Simulation summary

tetragonal bismuth oxyselenide (Bi₂O₂Se) in I4/mmm, no. 139, substitutional Ag impurity at the Bi site, 1 of 10 replaced
functional: r2SCAN+D4
ΔE_sub: 2.5 eV